First-principles data

compound	space group	case	functional	surface energy [J/m²]
F7 I1 Xe1	I4/m	(312) facet	r²SCAN+rVV10	0.20